Hg3SbF6 (space group P-31m) | r2SCAN+rVV10 | formation energy from the elements -1.85 eV per atom
NiZnGe (space group F-43m, #216) | r2SCAN | B0 127 GPa
layered LCO (space group R-3m, #166) | QSGW | lowest direct quasiparticle bandgap at the QSGW level 4.65 eV
potassium cobalt trifluoride (KCoF3) (space group P4/mmm, #123) | PBE | formation energy from the elements -2.17 eV per atom